* rhombohedral YSc(BO$_{3}$)$_{2}$ (R$\bar{3}$, rhombohedral): DFT (r2SCAN) net magnetic moment μ 0.00 μB/atom
* monoclinic MnCoSi$_{2}$ (P2$_{1}$, monoclinic): DFT (r2SCAN) net magnetic moment μ 0.51 μB/atom
* rhombohedral Sr$_{4}$PbO$_{6}$ (R$\bar{3}$c, rhombohedral): r2SCANh net magnetic moment μ 0.00 μB/atom
* hexagonal Zr$_{4}$BN$_{3}$ (P6$_{3}$/mmc, hexagonal): DFT (r2SCAN) net magnetic moment μ 0.00 μB/atom
* tetragonal MnRuAl$_{2}$ (P4/mmm, tetragonal): DFT (r2SCAN) net magnetic moment μ 0.00 μB/atom
* Co-åkermanite (Ca$_{2}$CoSi$_{2}$O$_{7}$): r2SCAN+U net magnetic moment μ 0.00 μB/atom
* ThMoTe2O9 (C2/c): DFT (r2SCAN) net magnetic moment μ 0.00 μB/atom
* tetragonal KIF$_{4}$ (I4/mcm, tetragonal): DFT (r2SCAN) net magnetic moment μ 0.00 μB/atom
* tetragonal MnGaAl (P4/nmm, tetragonal): DFT (r2SCAN) net magnetic moment μ 0.00 μB/atom
* orthorhombic Sr$_{3}$Fe$_{2}$O$_{5}$ (Immm, orthorhombic): DFT (r2SCAN) net magnetic moment μ 0.00 μB/atom
* rhombohedral AuGaO$_{2}$ (R$\bar{3}$m, rhombohedral): DFT (r2SCAN) net magnetic moment μ 0.00 μB/atom
* cubic Li$_{2}$RhGa (F$\bar{4}$3m, cubic): DFT (r2SCAN) net magnetic moment μ 0.00 μB/atom
* rhombohedral AlAsO$_{3}$ (R$\bar{3}$, rhombohedral): hybrid DFT (HSE06) net magnetic moment μ 0.00 μB/atom
* orthorhombic Mg$_{2}$VO$_{3}$ (Immm, orthorhombic): r2SCAN+U+rVV10 net magnetic moment μ 0.00 μB/atom
* quadruple perovskite CaCu$_{3}$Mn$_{4}$O$_{12}$: DFT (r2SCAN) net magnetic moment μ 0.45 μB/atom
* cubic ScAu$_{3}$ (Pm$\bar{3}$m, cubic): DFT (r2SCAN) net magnetic moment μ 0.00 μB/atom